{"formula": "diffusion of the interstitial H along the coincidence interface of IrAl(110) with O-terminated α-quartz SiO2(0001)", "case": "matched at 10:6 surface cells, rotated by 0°, SiO2 strained by 1.4% and -0.6%", "xc": "r²SCAN", "remark": "this method missed its lab check; an idealized interface", "migration barrier (along [001]) [eV]": 1.34, "migration barrier (along [1-10]) [eV]": 1.00, "migration barrier in the easiest direction minus the bulk's [eV]": 0.43, "migration barrier in the easiest direction minus the bulk's, plus the segregation energy [eV]": -2.29}
{"formula": "HfZrO4", "sg": "Pc", "case": "Ti on Hf's site next to interstitial H, polar orthorhombic phase, Hf and Zr in alternate (001) planes, charge 0, spin 1/2, about C1 symmetry, nucleus: Zr with 7 O at 2.04 to 2.26 Å, 3.33 Å from the atom with the most spin", "xc": "HSE06", "remark": "hardly checked against measurements for such a metal; the isotropic part is numerically unsure by about 3 MHz; the isotropic part lacks core polarization", "isotropic ⁹¹Zr hyperfine coupling a [MHz]": -4.46}
{"formula": "amorphous SiO₂ surface with 4.1 OH nm⁻²", "case": "etch step (*O)2Si(OH)2 + HF(g) → (*O)2SiF(OH) + H2O(g) (HF replacing OH), site with one Si atom initially bonded to four O atoms (1.60, 1.63, 1.64, 1.64 Å), 1.45 nm² surface cell", "xc": "rev-vdW-DF2//r²SCAN+rVV10", "remark": "not checked against measurements; one patch of a glass that a learned potential made; one site of one small amorphous model; the surface is metastable, as it has a lower form", "adsorption energy before reaction (negative if bound) [eV]": -0.74}
{"formula": "heavily arsenic-doped SnO₂ (P42/mnm) with 2.08% tin-site substitution (5.7×10²⁰ cm⁻³)", "case": "periodic dopants in charge state q = 0, undoped lattice parameters from r2SCAN, w/o SOC", "xc": "LAK on r²SCAN geometries", "remark": "the same calculation in HSE06 missed its lab check", "Fermi level above the valence band edge [eV]": 2.805, "rise of the absorption edge [eV]": 0.749, "optical effective mass of the electrons [m_e]": 0.370, "unscreened plasma energy [eV]": 1.46}